HSE06 (partly with r2SCAN force constants) + T-matrix and Boltzmann transport gives Ca on C's site in 4H-SiC [P63mc] (4H polytype, hexagonal (h) C site, charge +2, Ca relaxed off the site, no free-carrier scattering, averaged over directions) (remark: the same calculation in r2SCAN missed its lab check on dopants that give free carriers; the defect's scattering is probably a little low; may not be converged in the phonon mesh; rough, as its electronic state depends on the k-points) a κ$_{L}$ at 300 K with 1 × 10¹⁷ defects/cm³ of 467 W/(m K), a lattice thermal conductivity at 300 K for a defect concentration of 1 × 10¹⁸ cm⁻³ of 435 W/(m K), a lattice thermal conductivity κ$_{l}$ (300 K, 1e19 defects/cm³) of 316 W/(m K) and a lattice thermal conductivity at 300 K for a defect concentration of 1 × 10²⁰ cm⁻³ of 148 W/(m K).
HSE06 (partly with r2SCAN force constants) + T-matrix and Boltzmann transport gives K on the In site (KIn) in ZnInGaO$_{4}$ [R3m] (ordered host, defect charge -2, defect density 1E20/cm³, carrier scattering of phonons omitted, direction-averaged) (remark: the same calculation in r2SCAN missed its lab check on dopants that give free carriers; the defect's scattering is probably a little low; the real, disordered material conducts heat much less well) a lattice contribution to thermal conductivity at 300 K including boundary scattering with L$_{b}$ = 20 nm of 5.34 W/(m K), a lattice contribution to thermal conductivity at 300 K including boundary scattering with L$_{b}$ = 100 nm of 9.29 W/(m K) and a lattice contribution to thermal conductivity at 300 K including boundary scattering with L$_{b}$ = 1000 nm of 15.2 W/(m K).
r2SCAN + T-matrix and Boltzmann transport gives Ru on the Zn site (RuZn) in wurtzite ZnO (q = +2, w/o free-carrier scattering, directional avg.) (remark: this method missed its lab check on dopants that give free carriers; the defect's scattering is probably a little low) a κ$_{L}$ at 300 K with 1 × 10¹⁷ defects/cm³ of 48.0 W/(m K), a lattice thermal conductivity at 300 K for a defect concentration of 1 × 10¹⁸ cm⁻³ of 47.0 W/(m K), a lattice thermal conductivity κ$_{l}$ (300 K, 1e19 defects/cm³) of 42.3 W/(m K), a lattice thermal conductivity at 300 K for a defect concentration of 1 × 10²⁰ cm⁻³ of 27.1 W/(m K) and a phonon heat conductivity for 1 × 10²¹ defects per cubic centimeter at 300 K of 9.86 W/(m K).